Computed values

tetragonal NdMgSi2 [I4_1/amd] was studied in r2SCAN meta-GGA, where its ωp equals 3.11 eV, its root-mean-square Fermi velocity equals 6.14 ×10⁵ m/s, its resistivity–mean free path product (ρλ) equals 33.5 ×10⁻¹⁶ Ω m², its minimum plasma energy ħω_p equals 2.01 eV, its maximum Drude plasma frequency equals 3.54 eV and its ρλ product along the best axis equals 27.4 ×10⁻¹⁶ Ω m².
Within r2SCAN meta-GGA, rhombohedral Mg4Pd2PtAg [R-3m] is found to have an ωp of 7.00 eV, a root-mean-square Fermi velocity of 9.76 ×10⁵ m/s, a resistivity–mean free path product (ρλ) of 10.1 ×10⁻¹⁶ Ω m², a minimum plasma energy ħω_p of 6.85 eV, a maximum Drude plasma frequency of 7.07 eV and a ρλ product along the best axis of 9.90 ×10⁻¹⁶ Ω m².
Within r²SCAN+rVV10, monoclinic HfNbS4 [C2/m] is found to have an ωp of 3.27 eV, a root-mean-square Fermi velocity of 4.66 ×10⁵ m/s, a resistivity–mean free path product (ρλ) of 22.2 ×10⁻¹⁶ Ω m², a minimum plasma energy ħω_p of 1.12 eV, a maximum Drude plasma frequency of 4.21 eV and a ρλ product along the best axis of 14.0 ×10⁻¹⁶ Ω m².
Within r2SCAN meta-GGA, hexagonal Y2Pt7Ga12 [P-6] is found to have an ωp of 3.55 eV, a root-mean-square Fermi velocity of 6.40 ×10⁵ m/s, a resistivity–mean free path product (ρλ) of 27.0 ×10⁻¹⁶ Ω m², a minimum plasma energy ħω_p of 1.96 eV, a maximum Drude plasma frequency of 5.48 eV and a ρλ product along the best axis of 12.0 ×10⁻¹⁶ Ω m².
tetragonal LaMoPO [P4/nmm] was studied in r2SCAN meta-GGA, where its ωp equals 2.77 eV, its root-mean-square Fermi velocity equals 4.16 ×10⁵ m/s, its resistivity–mean free path product (ρλ) equals 27.8 ×10⁻¹⁶ Ω m², its minimum plasma energy ħω_p equals 0.31 eV, its maximum Drude plasma frequency equals 3.39 eV and its ρλ product along the best axis equals 18.6 ×10⁻¹⁶ Ω m².
Within r2SCAN meta-GGA, Dy5Tl3 [P63/mcm] is found to have an ωp of 1.77 eV, a root-mean-square Fermi velocity of 1.81 ×10⁵ m/s, a resistivity–mean free path product (ρλ) of 32.4 ×10⁻¹⁶ Ω m², a minimum plasma energy ħω_p of 1.62 eV, a maximum Drude plasma frequency of 2.04 eV and a ρλ product along the best axis of 24.0 ×10⁻¹⁶ Ω m².
monoclinic NiRuAs4 [P2/m] was studied in r2SCAN meta-GGA, where its ωp equals 3.34 eV, its root-mean-square Fermi velocity equals 4.80 ×10⁵ m/s, its resistivity–mean free path product (ρλ) equals 23.2 ×10⁻¹⁶ Ω m², its minimum plasma energy ħω_p equals 2.78 eV, its maximum Drude plasma frequency equals 4.03 eV and its ρλ product along the best axis equals 17.8 ×10⁻¹⁶ Ω m².
Within r2SCAN meta-GGA, trigonal Sc2Pd4Sn3 [P-3m1] is found to have an ωp of 3.64 eV, a root-mean-square Fermi velocity of 4.72 ×10⁵ m/s, a resistivity–mean free path product (ρλ) of 19.2 ×10⁻¹⁶ Ω m², a minimum plasma energy ħω_p of 3.20 eV, a maximum Drude plasma frequency of 3.83 eV and a ρλ product along the best axis of 17.9 ×10⁻¹⁶ Ω m².
Within r2SCAN meta-GGA, monoclinic Ba3Mg7Zn4 [C2/m] is found to have an ωp of 2.82 eV, a root-mean-square Fermi velocity of 3.99 ×10⁵ m/s, a resistivity–mean free path product (ρλ) of 26.8 ×10⁻¹⁶ Ω m², a minimum plasma energy ħω_p of 2.31 eV, a maximum Drude plasma frequency of 3.17 eV and a ρλ product along the best axis of 21.2 ×10⁻¹⁶ Ω m².
Within r2SCAN meta-GGA, cubic BaCa3Cu [Pm-3m] is found to have an ωp of 2.79 eV, a root-mean-square Fermi velocity of 4.33 ×10⁵ m/s, a resistivity–mean free path product (ρλ) of 28.6 ×10⁻¹⁶ Ω m² and a current spin polarisation P of 22 %.
Within r2SCAN meta-GGA, rhombohedral Mg4Ni5Sb4 [R3m] is found to have an ωp of 4.36 eV, a root-mean-square Fermi velocity of 5.25 ×10⁵ m/s, a resistivity–mean free path product (ρλ) of 14.3 ×10⁻¹⁶ Ω m², a minimum plasma energy ħω_p of 3.29 eV, a maximum Drude plasma frequency of 4.81 eV and a ρλ product along the best axis of 11.9 ×10⁻¹⁶ Ω m².
rhombohedral PdRhSe3 [R-3] was studied in r2SCAN meta-GGA, where its ωp equals 2.70 eV, its root-mean-square Fermi velocity equals 2.95 ×10⁵ m/s, its resistivity–mean free path product (ρλ) equals 21.6 ×10⁻¹⁶ Ω m², its minimum plasma energy ħω_p equals 2.67 eV, its maximum Drude plasma frequency equals 2.76 eV and its ρλ product along the best axis equals 21.3 ×10⁻¹⁶ Ω m².
Within r2SCAN meta-GGA, rhombohedral Mg3Zn8Ga [R3m] is found to have an ωp of 5.90 eV, a root-mean-square Fermi velocity of 8.99 ×10⁵ m/s, a resistivity–mean free path product (ρλ) of 13.9 ×10⁻¹⁶ Ω m², a minimum plasma energy ħω_p of 5.88 eV, a maximum Drude plasma frequency of 5.95 eV and a ρλ product along the best axis of 13.9 ×10⁻¹⁶ Ω m².
tetragonal Ba4SbSe2 [I4_1/amd] was studied in r²SCAN+rVV10, where its ωp equals 1.00 eV, its root-mean-square Fermi velocity equals 2.14 ×10⁵ m/s, its resistivity–mean free path product (ρλ) equals 120 ×10⁻¹⁶ Ω m², its minimum plasma energy ħω_p equals 0.97 eV, its maximum Drude plasma frequency equals 1.08 eV and its ρλ product along the best axis equals 109 ×10⁻¹⁶ Ω m².
Within r2SCAN meta-GGA, tetragonal MgGa [P4/mmm] is found to have an ωp of 9.65 eV, a root-mean-square Fermi velocity of 14.5 ×10⁵ m/s, a resistivity–mean free path product (ρλ) of 7.98 ×10⁻¹⁶ Ω m², a minimum plasma energy ħω_p of 9.21 eV, a maximum Drude plasma frequency of 9.86 eV and a ρλ product along the best axis of 7.80 ×10⁻¹⁶ Ω m².
rhombohedral La2YRh9 [R-3m] was studied in r2SCAN meta-GGA, where its ωp equals 3.71 eV, its root-mean-square Fermi velocity equals 3.05 ×10⁵ m/s, its resistivity–mean free path product (ρλ) equals 11.9 ×10⁻¹⁶ Ω m², its minimum plasma energy ħω_p equals 3.13 eV, its maximum Drude plasma frequency equals 3.96 eV and its ρλ product along the best axis equals 11.0 ×10⁻¹⁶ Ω m².
Ca3Ag9In2 [Immm] was studied in r2SCAN meta-GGA, where its ωp equals 4.40 eV, its root-mean-square Fermi velocity equals 6.43 ×10⁵ m/s, its resistivity–mean free path product (ρλ) equals 18.1 ×10⁻¹⁶ Ω m², its minimum plasma energy ħω_p equals 3.68 eV, its maximum Drude plasma frequency equals 5.22 eV and its ρλ product along the best axis equals 13.5 ×10⁻¹⁶ Ω m².
tetragonal Nb2Ni2Sn [P4_2/mnm] was studied in r2SCAN meta-GGA, where its ωp equals 2.40 eV, its root-mean-square Fermi velocity equals 2.04 ×10⁵ m/s, its resistivity–mean free path product (ρλ) equals 20.1 ×10⁻¹⁶ Ω m², its minimum plasma energy ħω_p equals 1.78 eV, its maximum Drude plasma frequency equals 2.65 eV and its ρλ product along the best axis equals 17.2 ×10⁻¹⁶ Ω m².
orthorhombic Ti6Ru5Ir [Immm] was studied in r2SCAN meta-GGA, where its ωp equals 4.08 eV, its root-mean-square Fermi velocity equals 6.16 ×10⁵ m/s, its resistivity–mean free path product (ρλ) equals 18.8 ×10⁻¹⁶ Ω m², its minimum plasma energy ħω_p equals 3.85 eV, its maximum Drude plasma frequency equals 4.22 eV and its ρλ product along the best axis equals 17.2 ×10⁻¹⁶ Ω m².
Within r²SCAN+rVV10, monoclinic InSn2GeTe4 [P2/m] is found to have an ωp of 3.42 eV, a root-mean-square Fermi velocity of 5.97 ×10⁵ m/s, a resistivity–mean free path product (ρλ) of 27.0 ×10⁻¹⁶ Ω m², a minimum plasma energy ħω_p of 3.32 eV, a maximum Drude plasma frequency of 3.52 eV and a ρλ product along the best axis of 26.0 ×10⁻¹⁶ Ω m².
rhombohedral La2MgAl3 [R-3m] was studied in r2SCAN meta-GGA, where its ωp equals 3.84 eV, its root-mean-square Fermi velocity equals 5.11 ×10⁵ m/s, its resistivity–mean free path product (ρλ) equals 18.8 ×10⁻¹⁶ Ω m², its minimum plasma energy ħω_p equals 3.20 eV, its maximum Drude plasma frequency equals 4.12 eV and its ρλ product along the best axis equals 17.4 ×10⁻¹⁶ Ω m².
monoclinic Hf3Pd4Sb4 [Pm] was studied in r2SCAN meta-GGA, where its ωp equals 1.11 eV, its root-mean-square Fermi velocity equals 2.70 ×10⁵ m/s, its resistivity–mean free path product (ρλ) equals 117 ×10⁻¹⁶ Ω m², its minimum plasma energy ħω_p equals 0.56 eV, its maximum Drude plasma frequency equals 1.55 eV and its ρλ product along the best axis equals 62.1 ×10⁻¹⁶ Ω m².
trigonal Nb2CTeSe [P3m1] was studied in r²SCAN+rVV10, where its ωp equals 1.86 eV, its root-mean-square Fermi velocity equals 3.56 ×10⁵ m/s, its resistivity–mean free path product (ρλ) equals 56.3 ×10⁻¹⁶ Ω m², its minimum plasma energy ħω_p equals 0.71 eV, its maximum Drude plasma frequency equals 2.22 eV and its ρλ product along the best axis equals 40.3 ×10⁻¹⁶ Ω m².
tetragonal uranium diarsenide [P4/nmm] was studied in r2SCAN meta-GGA, where its ωp equals 1.61 eV, its root-mean-square Fermi velocity equals 2.14 ×10⁵ m/s, its resistivity–mean free path product (ρλ) equals 49.1 ×10⁻¹⁶ Ω m², its minimum plasma energy ħω_p equals 0.89 eV, its maximum Drude plasma frequency equals 1.87 eV and its ρλ product along the best axis equals 37.2 ×10⁻¹⁶ Ω m².
tetragonal LaAlSn2 [P4/mmm] was studied in r2SCAN meta-GGA, where its ωp equals 5.80 eV, its root-mean-square Fermi velocity equals 8.65 ×10⁵ m/s, its resistivity–mean free path product (ρλ) equals 13.7 ×10⁻¹⁶ Ω m², its minimum plasma energy ħω_p equals 5.65 eV, its maximum Drude plasma frequency equals 5.88 eV and its ρλ product along the best axis equals 13.6 ×10⁻¹⁶ Ω m².
Within r2SCAN meta-GGA, tetragonal SrMnCuAs2 [I-4m2] is found to have an ωp of 3.28 eV, a root-mean-square Fermi velocity of 6.17 ×10⁵ m/s, a resistivity–mean free path product (ρλ) of 28.9 ×10⁻¹⁶ Ω m², a minimum plasma energy ħω_p of 2.97 eV, a maximum Drude plasma frequency of 3.42 eV and a ρλ product along the best axis of 26.3 ×10⁻¹⁶ Ω m².
trigonal CuSbTeO6 [P-31c] was studied in r²SCAN+U, where its ωp equals 0.58 eV, its root-mean-square Fermi velocity equals 1.90 ×10⁵ m/s, its resistivity–mean free path product (ρλ) equals 422 ×10⁻¹⁶ Ω m², its minimum plasma energy ħω_p equals 0.53 eV, its maximum Drude plasma frequency equals 0.60 eV and its ρλ product along the best axis equals 419 ×10⁻¹⁶ Ω m².
NbRuB [P-62m] was studied in r2SCAN meta-GGA, where its ωp equals 3.95 eV, its root-mean-square Fermi velocity equals 3.65 ×10⁵ m/s, its resistivity–mean free path product (ρλ) equals 12.1 ×10⁻¹⁶ Ω m², its minimum plasma energy ħω_p equals 2.26 eV, its maximum Drude plasma frequency equals 6.05 eV and its ρλ product along the best axis equals 5.35 ×10⁻¹⁶ Ω m².
Within r2SCAN meta-GGA, SrPt2ZnIn [I-4m2] is found to have an ωp of 5.59 eV, a root-mean-square Fermi velocity of 8.17 ×10⁵ m/s, a resistivity–mean free path product (ρλ) of 13.5 ×10⁻¹⁶ Ω m², a minimum plasma energy ħω_p of 5.50 eV, a maximum Drude plasma frequency of 5.78 eV and a ρλ product along the best axis of 13.3 ×10⁻¹⁶ Ω m².
monoclinic CsBiN [C2/m] was studied in r²SCAN+rVV10, where its ωp equals 1.21 eV, its root-mean-square Fermi velocity equals 2.32 ×10⁵ m/s, its resistivity–mean free path product (ρλ) equals 91.7 ×10⁻¹⁶ Ω m², its minimum plasma energy ħω_p equals 0.97 eV, its maximum Drude plasma frequency equals 1.34 eV and its ρλ product along the best axis equals 67.7 ×10⁻¹⁶ Ω m².
tetragonal ScPd6Ag [P4/mmm] was studied in r2SCAN meta-GGA, where its ωp equals 4.62 eV, its root-mean-square Fermi velocity equals 3.99 ×10⁵ m/s, its resistivity–mean free path product (ρλ) equals 11.4 ×10⁻¹⁶ Ω m², its minimum plasma energy ħω_p equals 4.16 eV, its maximum Drude plasma frequency equals 4.83 eV and its ρλ product along the best axis equals 10.9 ×10⁻¹⁶ Ω m².
tetragonal Hf2RhCu [P4/mmm] was studied in r2SCAN meta-GGA, where its ωp equals 4.99 eV, its root-mean-square Fermi velocity equals 4.59 ×10⁵ m/s, its resistivity–mean free path product (ρλ) equals 9.77 ×10⁻¹⁶ Ω m², its minimum plasma energy ħω_p equals 4.53 eV, its maximum Drude plasma frequency equals 5.79 eV and its ρλ product along the best axis equals 7.38 ×10⁻¹⁶ Ω m².